Computed values

With vdW-DF-C09, we obtain for rhombohedral Zr2IrCo3 (No. 166) (remark: doubtful: it includes the strain energy of another functional's geometry) a formation energy of -0.52 eV per atom.
With optB88-vdW, we obtain for orthorhombic Re5Ga (No. 65) an electronic density of states near the Fermi level (within about 0.2 eV) of 0.985 states/eV per atom.
Calculations on tetragonal Hf2RePt (No. 123) with PBEsol yield a K0 of 211 GPa.
With r2SCAN, we obtain for cubic Co2AgS4 (No. 227) a lattice parameter a of 9.699 angstrom, a calculated density of 5.154 g/cm3, a mean nearest-neighbour (NN) spacing of 2.282 angstrom, a shortest S–neighbor distance in the first coordination shell of 2.261 angstrom and a maximum first-shell bond length around sulfur of 2.409 angstrom.